crystal; space group; functional; reflectance (450 nm) [%]; reflectance (550 nm) [%]; reflectance (633 nm) [%]; reflectance (650 nm) [%]
Al₃AuRh₂; P4/mmm, #123; DFT-r2SCAN; 46; 45; 62; 65